With RS-DDH, we obtain for monoclinic InAlS₃ in C2/m a calculated direct gap Eg,dir of 2.818 eV. Calculations on B3 aluminum arsenide with DSH yield a calculated direct gap Eg,dir of 3.000 eV. Experiment gives it a smallest direct gap of 2.95 eV (zincblende, 300 K). Calculations on orthorhombic antimony(III) selenide in Pnma with sX-LDA yield a calculated direct gap Eg,dir of 1.190 eV. When Sb2Se3 (Pnma) is measured, the smallest direct gap is 1.17 eV (orthorhombic, 298 K). With HSE06 hybrid DFT, we obtain for Ag2InBS4 in I-4 (+1% biaxial strain in the (001) plane) a calculated direct gap Eg,dir of 2.377 eV. Calculations on WO3 in Pbcn (-1% uniaxial strain along [100]) with DSH yield a calculated direct gap Eg,dir of 3.500 eV. As measured, unstrained WO3 (P21/c) has a smallest direct gap of 3.5 eV (direct optical gap, photoelectrochemical). With mBJ, we obtain for trigonal MgCdZn₄O₆ in P3m1 a calculated direct gap Eg,dir of 1.682 eV. Calculations on rhombohedral Cu₃VSSe₃ in R3m with HSE06 hybrid DFT yield a calculated direct gap Eg,dir of 2.153 eV. Calculations on tetragonal AuGaI₄ in I4̄ (on the lattice of AgGaI4) with evGW0@r2SCAN yield a calculated direct gap Eg,dir of 3.679 eV. With HSEsol, we obtain for delafossite YCuO2 in R-3m a calculated direct gap Eg,dir of 4.001 eV. Calculations on orthorhombic Na₃HF₂ in Immm with N12-SX yield a calculated direct gap Eg,dir of 7.018 eV. With r2SCAN meta-GGA, we obtain for orthorhombic Cu₂CdSnS₂Te₂ in Fmm2 (at 1 GPa) (remark: doubtful: the gap is so narrow that the bands may be crossed or inverted) a calculated direct gap Eg,dir of 0.064 eV. Calculations on trigonal HfAs₂O₆F₂ in P3̄m1 (on the lattice of HfP2O6F2) with HSE06+D3 (remark: doubtful: two programs disagree under rVV10) yield a calculated direct gap Eg,dir of 6.225 eV.